Task: estimate the scalar-relativistic r2SCAN result for a pair of neutral Zn and Rh atoms in vacuum (lowest state identified, negative values mean the rhodium end is negative).
Answer: electric dipole moment at an internuclear distance of 0.3 Å -1.21 D, electric dipole moment at an internuclear distance of 0.35 Å -0.37 D, electric dipole moment at an internuclear distance of 0.4 Å 0.45 D, electric dipole moment at an internuclear distance of 0.45 Å 0.61 D, electric dipole moment at an internuclear distance of 0.5 Å 1.64 D and electric dipole moment at an internuclear distance of 0.6 Å 1.28 D

Task: estimate the ωB97M-V without VV10//ωB97X-D3(BJ) result for gaseous CClI (name: chloroiodomethylene).
Answer: electric dipole moment 1.19 D

Q: What does rev-vdW-DF2 give for gaseous W(iPr-amd)(C5Me5)(CO)2 (from the crystal with space group P212121, 4 formula units per primitive cell)?
A: The electric dipole moment is 6.17 D, the average W–C bond length is 2.249 angstrom and the average W–N bond length is 2.179 angstrom.

Task: estimate the PBE0-D3(BJ) result for gaseous FeI (remark: a ground state's spin is unsure).
Answer: molecular dipole moment 4.43 D, E(HOMO) -5.54 eV, calculated HOMO/LUMO gap, ΔEH-L 2.39 eV, E_ZPVE 1.5 kJ/mol, standard molar entropy at 298 K 268 J/(mol K) and harmonic IR peak position of the most intense band 258 1/cm